{"formula": "bare α-Al2O3(0001)", "case": "Br atom (bonded to Al of the surface) of reacted HBr (split into Br (on Al) and H (on O)), coverage 0.73 per nm²", "xc": "r2SCAN on r2SCAN+rVV10 geometries", "remark": "other products may be lower", "Bader atomic charge q(Br) in the electronic ground state [e]": -0.81, "Bader charge on Br in the core-hole state, including the charge of the hole [e]": 0.06, "Bader electrons gained by the adsorbate upon core-hole creation (overestimates the charge transfer)": 0.14}
{"formula": "GaAs (F-43m) with Te on 1.56% of the As sites (3.4×10²⁰ cm⁻³)", "case": "periodic array of neutral dopants, at the undoped r2SCAN lattice, no spin-orbit coupling", "xc": "r²SCAN", "remark": "not checked against measurements", "cell volume times rms matrix element of the dopant potential between conduction states separated by 0.96 Å⁻¹ and lying 0.43 eV from the band edge [eV Å³]": 31}
{"formula": "surface reaction CH2C(OH)CHCO_ads → CH2C(O)CHCO_ads + H_ads on single-crystal Ru(0001)", "xc": "harmonic transition-state theory on RPBE//rev-vdW-DF2", "log10 of the forward rate constant in s⁻¹ at 200 °C": 9.2, "log10 of the forward rate constant in s⁻¹ at 300 °C": 9.8, "log10 of the forward rate constant in s⁻¹ at 400 °C": 10.3, "log10 of the backward rate constant in site⁻¹ s⁻¹ at 300 °C and unit coverages": 4.3, "reactive sticking coefficient at 300 °C (log10)": 0.0}
{"formula": "Si(111) with one H on each top Si atom", "case": "etch step (*Si)3SiH + Br2(g) → (*Si)2SiHBr + *SiBr (Br2 breaking the Si-Si back bond), surface area of 1.15 nm² per cell", "xc": "r2SCAN+rVV10", "remark": "a ligand bridges two atoms, which the equation doesn't show; other bonds change too", "reaction ZPE change, ΔZPE_rxn (product minus separated reactants) [eV]": 0.02}
{"formula": "amorphous InGaZnO4", "case": "Zn atom (bonded to 3 O; 3.86 Å from the defect) at an O vacancy holding one H (charge -1; as H on metal; the missing O was bonded to 3 In and 1 Zn; nearest metals Zn at 1.6 Å, In at 1.9 Å, In at 2.4 Å, In at 2.4 Å and Ga at 3.5 Å)", "xc": "r²SCAN", "remark": "such values missed their lab check; a learned potential made the glass; metals trap two of the electrons, and in HSE06 such forms are almost never as stable as charge +1", "⁶⁷Zn quadrupolar coupling constant C_Q [MHz]": 49.1, "electric-field-gradient (EFG) asymmetry η": 0.11}
{"formula": "a-Si3N4", "case": "reaction Si-N + H2S → Si-SH + H-N of one molecule with one Si-N bond, avg. over 3 typical bond sites", "xc": "r2SCAN on r2SCAN+rVV10 geometries", "remark": "barely checked against measurements; a learned potential made the glass; probably about 0.2 eV too low, to judge by coupled cluster on molecules; many such bonds gave no path; at some sites the attacked bond doesn't fully break; at some sites the search may have missed a lower form; at some sites a higher saddle may lie on the way; at some sites it includes the molecule's move from another atom, where it may react more easily", "barrier height from the molecule's lowest-energy configuration adjacent to the bond [eV]": 0.88}
{"formula": "N-covered CoAl(110) surface with Al/Co termination (atomic N adlayer)", "case": "in-plane cell area 0.91 nm²", "xc": "RPBE//rev-vdW-DF2", "remark": "not checked against measurements; the surface itself rearranges; lies above a mixture of thinner and denser layers in rev-vdW-DF2", "mean energy of formation per adsorbate from N2(g) at 8.8 per nm² [eV]": 0.27}
{"formula": "monoclinic HfO2", "case": "interstitial Ni, charge state +2, free-carrier scattering neglected, defect concentration 1 × 10²⁰ cm⁻³, directionally averaged", "xc": "HSE06 (partly with r2SCAN force constants) + T-matrix and Boltzmann transport", "remark": "the same calculation in r2SCAN missed its lab check on dopants that give free carriers; the defect's scattering is probably a little low; the host's anharmonic force constants fit less well than usual", "phonon thermal conductivity k_ph at room temperature for a Casimir length of 20 nm [W/(m·K)]": 4.77, "phonon thermal conductivity k_ph at room temperature for a Casimir length of 100 nm [W/(m·K)]": 7.27, "phonon thermal conductivity k_ph at room temperature for a Casimir length of 1000 nm [W/(m·K)]": 10.1}
{"formula": "surface reaction SiHCl3_ads → SiHCl2_ads + Cl_ads on single-crystal Ir(111)", "xc": "optB88-vdW//rev-vdW-DF2", "remark": "the same calculation in rev-vdW-DF2 missed its lab check; it probably has a faster way to split; the saddle is mainly another motion than the bond's breaking", "activation energy from the adsorbed reactant [eV]": 0.60, "apparent activation energy relative to the gas-phase reactant [eV]": 0.03}
{"formula": "amorphous In-Zn mixed oxide with a molar In-to-Zn ratio of 1:2", "case": "In atom (neighbours O at 2.08, 2.10, 2.11 and 2.17 Å; H at 1.95 Å; nearest metal Zn at 2.98 Å; 1.95 Å from the defect) at an O vacancy holding two H (charge +1; as two H on metals; the missing O was bonded to 2 In and 2 Zn; nearest metals Zn at 1.9 Å, In at 2.1 Å, In at 2.3 Å, Zn at 3.0 Å and Zn at 3.4 Å)", "xc": "HSE06 on r2SCAN geometries", "remark": "a learned potential made the glass; this form is never the stable one in HSE06", "s-like net spin within the atom's PAW radius [electrons]": -0.001, "spin-up minus spin-down p occupancy of the atom's PAW sphere [electrons]": 0.001, "d component of the site-projected spin magnetisation (PAW sphere) [electrons]": 0.001}
{"formula": "(0001) surface of wurtzite CoO bearing 5.7 bridging OH groups per square nanometre, representing cobalt native oxide", "case": "reaction [C2H3O2]* + MoO2Cl2 → Cl* + [C2H3O2]MoO2Cl* at a full inhibitor layer of acetic acid (bound by AcOH + OH* → C2H3O2* + H2O; 5.7 per nm²), A = 1.40 nm², P = 10 Pa", "xc": "transition-state theory on optB88-vdW//r2SCAN+rVV10", "remark": "not checked against measurements; from a constrained structure, not a true saddle; in the adsorbed product the ligand only bridges to the surface; this method nearly closes the oxide's gap; with estimated vibrations", "log10 of the backward rate constant (s⁻¹) at 400 °C": 10.3}
{"formula": "rock-salt MgO with 2 Be for Mg in 16 formula units", "case": "one quasi-random cell, stress-free, space group Cm, pseudocubic axes a ≤ b ≤ c, single domain at 0 K and fixed strain", "xc": "PBEsol", "remark": "the same calculation in r2SCAN+rVV10 missed its lab check; r2SCAN+rVV10 misses the rise in permittivity seen in real (Be,Mg)O films", "mean static relative permittivity": 10.3, "zero-frequency relative permittivity along a": 10.1, "static permittivity ε_b": 10.1, "ε_c(0)": 10.9}
{"formula": "fcc Rh", "case": "substitutional Y atom", "xc": "RPBE", "remark": "the same calculation in PBEsol missed its lab check", "triply degenerate eigenvalue of the elastic dipole tensor (> 0 for dilatation of the crystal) [eV]": 15.2}
{"formula": "the reaction Ta(CH3CH(CH2)CH3)(CH3)3Cl* + H* → Ta(CH3)3Cl* + CH3CH(CH3)CH3* on Al-terminated Al3Ta(110)", "xc": "harmonic transition-state theory on RPBE//rev-vdW-DF2", "log10 of the backward rate constant in site⁻¹ s⁻¹ at 300 °C and unit coverages": -11.8}
{"formula": "a-SiO2 with 4.1 surface OH sites per nm²", "case": "etch step (*O)Si(OH)3 + H2O(g) + H2O(g) → *OH + H2O(g) + Si(OH)4(g) (H2O breaking the last Si-O back bond, with a second H2O as the proton's relay; once the site has reacted with 2 H2O), at the Si atom initially coordinated to four O atoms at 1.61, 1.61, 1.63 and 1.65 Å, breaking the 1.63 Å bond, 1.45 nm² supercell", "xc": "RPBE//r2SCAN+rVV10", "remark": "not checked against measurements; one patch of a glass that a learned potential made; one site of one small amorphous model; the surface is metastable, as it has a lower form", "total adsorption energy of the two co-adsorbed reactants (negative for exothermic adsorption) [eV]": -0.39, "ΔE_rxn with reactants and products at infinite separation [eV]": -0.09, "reaction energy from separated reactants to adsorbed products [eV]": -0.29, "product desorption energy (total for both gas molecules) [eV]": 0.20}
{"formula": "cyclo[CCHCH(O)CHCHCH](ads) + O(ads) → cyclo[CCCH(O)CHCHCH](ads) + OH(ads) on Mo(110)", "xc": "harmonic transition-state theory on r2SCAN+rVV10//rev-vdW-DF2", "remark": "the same calculation in rev-vdW-DF2 missed its lab check on barriers", "common logarithm of the rate constant of the forward reaction in s⁻¹ per site, at 200 °C and unit coverages": -6.9, "common logarithm of the rate constant of the forward reaction in s⁻¹ per site, at 300 °C and unit coverages": -3.4, "common logarithm of the rate constant of the forward reaction in s⁻¹ per site, at 400 °C and unit coverages": -1.0, "log10 of the backward rate constant in site⁻¹ s⁻¹ at 300 °C and unit coverages": 5.1}
{"formula": "otherwise clean GaN(10-10)", "case": "reaction H* + H* → H2(g) (recombinative desorption) at two bonded surface atoms (Ga-H and N-H), 1.32 nm² cell", "xc": "transition-state theory on ωB97M-V//r2SCAN+rVV10", "remark": "r2SCAN+rVV10 missed its lab check on barriers", "log10 of the rate constant in s⁻¹ at 700 °C": 0.1, "log10 of the rate constant in s⁻¹ at 900 °C": 2.4, "log10 of the rate constant in s⁻¹ at 1100 °C": 4.0}
{"formula": "orthorhombic nickel silicide NiSi", "sg": "Pnma", "case": "N_i migration, slowest axis ∥ [010]", "xc": "PBEsol + harmonic transition-state theory on rescaled r2SCAN geometries and vibrations", "remark": "not checked against measurements; one hop wasn't confirmed by a DFT saddle, so a barrier may be higher; reaching this path from the most stable site may cost more", "base-10 logarithm of the diffusivity D (m²/s) at 100 °C": -20.1, "base-10 logarithm of the diffusivity D (m²/s) at 400 °C": -13.9, "base-10 logarithm of the diffusivity D (m²/s) at 800 °C": -11.0, "Arrhenius activation energy E_a of diffusion at 400 °C [eV]": 1.03, "common logarithm of the diffusion frequency factor D₀ in m²/s at 400 °C": -6.2}
{"formula": "tetragonal calcium nickel nitride CaNiN", "sg": "P4_2/mmc", "xc": "r2SCAN + Boltzmann transport", "remark": "this method missed its lab check", "electron-phonon resistivity at 373 K along [100] [micro-ohm cm]": 3.67, "c-axis phonon-limited resistivity at 373 K [micro-ohm cm]": 156, "phonon-limited electrical resistivity at 373 K, averaged over directions [micro-ohm cm]": 5.44}
{"formula": "F occupying the oxygen site in amorphous 4:1:1 In-Ga-Zn oxide", "case": "O site originally coordinated by three In at 2.08, 2.12 and 2.13 Å, Fermi level at the CBM, relative to ½F2 and ½O2", "xc": "DD-PBE0", "remark": "a learned potential made the glass; not checked against measurements; one site in one model", "E_form, charge state +1 [eV]": -1.26}
{"formula": "sinoite (Si2N2O)", "case": "O vacancy, spin state with total moment 1 μB for defect charge -1 and 0 μB for defect charge -2", "xc": "DD-r2SCAN", "remark": "a lower electronic state was found; such values missed their lab check", "free-to-bound emission linewidth at 0 K (hole capture in charge state -2) [eV]": 0.77}
{"formula": "the reaction C2* → 2 C* on Si-terminated PtSi(011) (axes b < a < c)", "xc": "harmonic transition-state theory on rev-vdW-DF2", "remark": "this method missed its lab check on barriers; the surface itself rearranges", "log10 of the forward rate constant in s⁻¹ at 200 °C": -15.5, "log10 of the forward rate constant in s⁻¹ at 300 °C": -10.6, "log10 of the forward rate constant in s⁻¹ at 400 °C": -7.2, "log10 of the backward rate constant in site⁻¹ s⁻¹ at 300 °C and unit coverages": 4.7}
{"formula": "hydroxylated β-Ga2O3(010) (initially 5.8 terminal and 5.8 bridging OH/nm²) with 0.7 OH/nm² replaced by Cl", "case": "surface area of 1.37 nm² per cell", "xc": "HSE06//r2SCAN+rVV10", "change in vacuum level on surface modification, aligned to the potential in the slab interior [eV]": 0.33}
{"formula": "gaseous PCl2(NCO)", "case": "name: dichloro(isocyanato)phosphine", "xc": "ωB97X-D3(BJ)", "distance between the central P atom and a coordinating Cl atom [Å]": 2.041, "P–N interatomic distance [Å]": 1.687, "∠Cl–P–Cl [°]": 100, "Cl-P-N bond angle [°]": 99}